tetragonal Cr$_2$LaP$_2$ in I4/mmm, no. 139 by GGA-PBEsol → elastic constant C$_{13}$ 104.5 GPa, elastic constant C$_{33}$ 139.7 GPa, elastic constant C$_{44}$ 62.02 GPa, largest local magnetic moment (spin contribution) 0.743 Bohr magnetons, Hill-averaged Poisson ratio 0.331, polycrystalline longitudinal sound velocity 5.477 km/s
rhombohedral ZnNiPdBa in R3m, no. 160 by GGA-PBEsol → elastic constant C$_{13}$ 22.70 GPa, elastic constant C$_{33}$ 93.25 GPa, elastic constant C$_{44}$ 11.54 GPa, Hill-averaged Poisson ratio 0.311, polycrystalline longitudinal sound velocity 3.614 km/s, isotropic aggregate V$_S$ 1.893 km/s
tetragonal Ni$_2$Fe$_2$Mn in P4/mmm, no. 123 by GGA-PBEsol (remark: doubtful: it relaxed to a cell whose proportions differ from the given one's by over 8%) → elastic constant C$_{13}$ 153.1 GPa, elastic constant C$_{33}$ 345.9 GPa, elastic constant C$_{44}$ 160.5 GPa, largest local magnetic moment (spin contribution) 2.503 Bohr magnetons, Hill-averaged Poisson ratio 0.260, polycrystalline longitudinal sound velocity 6.385 km/s
tetragonal Fe$_3$MnHf$_4$ in P4/mmm, no. 123 by GGA-PBEsol → elastic constant C$_{13}$ 97.54 GPa, elastic constant C$_{33}$ 356.2 GPa, elastic constant C$_{44}$ 66.29 GPa, largest local magnetic moment (spin contribution) 0.373 Bohr magnetons, Hill-averaged Poisson ratio 0.298, polycrystalline longitudinal sound velocity 4.789 km/s